DFT results

At the LAK level, cubic zinc telluride (F4̄3m) (+0.5% biaxial strain in the (001) plane) shows a mean electron mass of 0.11 m_e. In experiments on unstrained ZnTe (F-43m), the electron mass is 0.124 m_e (conduction band edge).